Formula & Symmetry & Functional & Remark & Mixing energy relative to WCuIrRh and WRuIrRh in the I-4m2 structure [meV per atom] \\
\hline
CuIr$_{2}$Rh$_{2}$RuW$_{2}$ & No. 21 & OFR2 & doubtful: it includes the strain energy of another functional's geometry & 18.58 \\